## Ti4Nb3N7 [C2/m], neutral V(Nb) defect (site 2 of 2), 42-atom cell, from the pure elements
HSE06 results
remark: doubtful: it includes the strain energy of another functional's geometry
formation energy: 1.24 eV

## Fe2PtPdNi8 [P4/mmm], neutral Ni(Pt) defect, 48-atom cell, from the pure elements
MACE-MPA-0 (machine-learned potential) results
formation energy: 0.07 eV